Simulation summary

At the PBEsol level, a (10$\bar{1}$0) slab of rhombohedral Co$_3$Cu$_3$Al$_2$ [No. 166] (4.7 Å thick film) shows a vacuum work function of 4.77 eV.